Calculated properties

bismuth (Bi) in No. 140 by r2SCAN+rVV10 → ΔH_f 0.11 eV/atom
Li1 Lu2 O6 Sb1 in No. 1 by HSE → magnetic moment 0.00 μ_B/atom
Cs3ScSiS5 in C2/m by HSE → cell volume per atom 37.7 Å³/atom
Cu1 Li1 S4 Sc2 in No. 10 by r²SCAN → ΔH_f -1.69 eV/atom